We ran r2SCAN+rVV10 on tetragonal Hf<sub>5</sub>AlTe<sub>2</sub> (space group I4/mcm, no. 140) and found that its density is 11.93 g/cm³, its energy above competing phases is 52 meV/atom, its cohesive energy is 5.79 eV/atom and its states at Fermi level is 0.78 per eV per atom.